When ordered CoIr₂Ga₀.₅Al₀.₅ [P4/mmm] is calculated with DFT (LDA) (remark: without LO-TO splitting), the top zone-centre optical mode is 349 cm⁻¹. We ran PET-OMat-S (machine-learned potential) on Pb₄P₅N₃ [R3] (remark: without LO-TO splitting) and found that its top zone-centre optical mode is 871 cm⁻¹. When S2As2O9 [P21/c] (at 1.5 GPa) is calculated with rVV10 (remark: without LO-TO splitting), the top zone-centre optical mode is 1202 cm⁻¹. When TiPt₇ [P6̄m2] is calculated with EAM (force field) (remark: without LO-TO splitting), the top zone-centre optical mode is 255 cm⁻¹. We ran DFT (LDA) on bromoform (CHBr3) [P63] (remark: without LO-TO splitting) and found that its top zone-centre optical mode is 3123 cm⁻¹. We ran rVV10 on InSnCrH₆ [P6̄m2] (remark: without LO-TO splitting) and found that its top zone-centre optical mode is 1605 cm⁻¹. We ran DFT-PBEsol on MgScZr [I4mm] (remark: without LO-TO splitting) and found that its top zone-centre optical mode is 236 cm⁻¹. We ran rVV10 on C₂₀H₂₈F₂O₄ [P2₁/c] (remark: without LO-TO splitting) and found that its top zone-centre optical mode is 3127 cm⁻¹. When MgBeSi₂As₄ [I4̄] is calculated with DFT-PBEsol (remark: without LO-TO splitting), the top zone-centre optical mode is 479 cm⁻¹. We ran PET-OMat-S (machine-learned potential) on NbMoRuNi [F4̄3m] (remark: without LO-TO splitting) and found that its top zone-centre optical mode is 201 cm⁻¹. When ZrPtSi [P6̄2m] is calculated with DFT-PBEsol (remark: without LO-TO splitting), the top zone-centre optical mode is 369 cm⁻¹. When Cs2NaSbClF5 [I4mm] is calculated with PET-OMat-S+D3(BJ) (machine-learned potential) (remark: without LO-TO splitting), the top zone-centre optical mode is 400 cm⁻¹. We ran MACE-MPA-0 (machine-learned potential) on TaMoPt₄ [Pmmm] (remark: without LO-TO splitting) and found that its top zone-centre optical mode is 169 cm⁻¹. When C₁₀H₂₄Cu₂N₄O₈ [P1̄] (at 4 GPa) is calculated with rVV10 (remark: not the ground state; doubtful; without LO-TO splitting), the top zone-centre optical mode is 3125 cm⁻¹. We ran DFT-r2SCAN on NaAlTe₂ [I4̄2d] (remark: without LO-TO splitting) and found that its top zone-centre optical mode is 331 cm⁻¹. When ZrTaSiGe [Pmmm] is calculated with MACE-MPA-0 (machine-learned potential) (remark: without LO-TO splitting), the top zone-centre optical mode is 280 cm⁻¹. We ran DFT-r2SCAN on HfW₃C₂N₂ [R3̄m] (remark: without LO-TO splitting) and found that its top zone-centre optical mode is 647 cm⁻¹. When C₂H₂N₂S [Pnma] (at 8 GPa) is calculated with rVV10 (remark: without LO-TO splitting), the top zone-centre optical mode is 3460 cm⁻¹. We ran MACE-MPA-0 (machine-learned potential) on Mn₃Ga₄ [Immm] (remark: without LO-TO splitting) and found that its top zone-centre optical mode is 236 cm⁻¹. We ran SevenNet-0 (machine-learned potential) on Pb₄V₃O₁₀ [I4/mmm] (remark: without LO-TO splitting) and found that its top zone-centre optical mode is 645 cm⁻¹. We ran MACE-MPA-0 (machine-learned potential) on Ti3VCN [Amm2] (remark: without LO-TO splitting) and found that its top zone-centre optical mode is 600 cm⁻¹. When ordered Ag₂ZnSiSe₀.₅S₀.₅Te₃ [P1] is calculated with MACE-MPA-0 (machine-learned potential) (remark: without LO-TO splitting), the top zone-centre optical mode is 442 cm⁻¹. When Li2MgCl4 [Cmmm] is calculated with PET-MAD-S 1.6+D3(BJ) (machine-learned potential) (remark: without LO-TO splitting), the top zone-centre optical mode is 396 cm⁻¹. We ran PET-OMat-S (machine-learned potential) on LaY₄ [Cmmm] (remark: without LO-TO splitting) and found that its top zone-centre optical mode is 155 cm⁻¹.